{"compound": "lonsdaleite (C)", "space_group": "No. 194", "system": "under biaxial strain of +1% in the (0001) plane", "method": "PBE", "calculated band-gap energy [eV]": 3.43, "experimental value": "unstrained C (phase not stated): band gap = 5.48 eV (0 K, indirect)"}
{"compound": "Ta-Nb compound TaNb₂", "space_group": "No. 69", "system": "under biaxial strain of -1.6% in the (001) plane", "method": "LDA", "calculated band-gap energy [eV]": 0.00}